DFT results

NbTaAs2 in Imm2, (001)-plane biaxial strain: +1.2% / PET-OMat-S (machine-learned potential) (remark: without LO-TO splitting) / highest zone-center phonon frequency 263 cm-1
Al7N2P3As2 in R3m / PET-OMAD-S (machine-learned potential) (remark: without LO-TO splitting) / highest zone-center phonon frequency 693 cm-1
PdFe3Mn in I4mm / PET-OMat-S (machine-learned potential) (remark: without LO-TO splitting) / highest zone-center phonon frequency 263 cm-1
PbBa3O5 in P-43m / MACE-MPA-0 (machine-learned potential) (remark: without LO-TO splitting) / highest zone-center phonon frequency 569 cm-1
Al2GaLa2Sb in P-6m2 / PET-MAD-S 1.6 (machine-learned potential) (remark: without LO-TO splitting) / highest zone-center phonon frequency 316 cm-1
Sc4Sr3O9 in R3 / MACE-MPA-0 (machine-learned potential) (remark: without LO-TO splitting) / highest zone-center phonon frequency 692 cm-1
CuSn6TeSe in P-6 / SevenNet-l3i5 (machine-learned potential) (remark: without LO-TO splitting) / highest zone-center phonon frequency 140 cm-1
Pt3Fe3Mn2 in R-3m / PET-OMat-S (machine-learned potential) (remark: not the ground state; without LO-TO splitting) / highest zone-center phonon frequency 265 cm-1
MoLa6O12 in R-3 / PET-OMat-S (machine-learned potential) (remark: without LO-TO splitting) / highest zone-center phonon frequency 667 cm-1
CaCoNiSiGe in P4mm / MACE-MPA-0 (machine-learned potential) (remark: without LO-TO splitting) / highest zone-center phonon frequency 321 cm-1
Zn2PbBaO2S2 in P3m1 / rev-vdW-DF2 (remark: without LO-TO splitting) / highest zone-center phonon frequency 563 cm-1
Bi2Tl2Ca in P63/mmc / MACE-MPA-0 (machine-learned potential) (remark: without LO-TO splitting) / highest zone-center phonon frequency 132 cm-1
CdMg3F8 in Cmmm, (100)-plane biaxial strain: +3% / PBEsol (remark: without LO-TO splitting) / highest zone-center phonon frequency 488 cm-1
Zn2SSe in Cm / PBEsol (remark: without LO-TO splitting) / highest zone-center phonon frequency 308 cm-1
BiInS2 in R-3m / WC (remark: without LO-TO splitting) / highest zone-center phonon frequency 329 cm-1
Pd2PtCd in P4/mmm / PET-OMat-S (machine-learned potential) (remark: without LO-TO splitting) / highest zone-center phonon frequency 191 cm-1